Task: estimate the hybrid DFT (HSE06) result for host-network oxygen near the interface of a-InGa3Zn2O8 covered by a-HfO2 (0.1 Å into the amorphous HfO2 from interface 2, total charge +1, reaction: O-H → H on another O, sought towards the channel's middle) (remark: one path at one site in one model; not checked against measurements).
Answer: forward reaction barrier 0.08 eV, reverse barrier 0.57 eV and reaction energy -0.49 eV